[r2SCAN+rVV10] W:Hf₀.₅Zr₀.₅O₂, monoclinic P21/c, with W on 12.5% and compensating vacancies on 6.25% of the cation sites, stress-free, one quasi-random Zr14Hf12W4O64 cell: beta angle of the monoclinic unit cell = 99.6 degrees, unit-cell volume per cation site = 34.40 Å³
[r2SCAN+rVV10] P21/c monoclinic ZrO₂ with 6.25% La and 3.12% Ge cation-site substitution and 1.56% compensating O-site vacancies, stress-free, one quasi-random Zr29La2GeO63 cell: beta angle of the monoclinic unit cell = 98.8 degrees, unit-cell volume per cation site = 35.76 Å³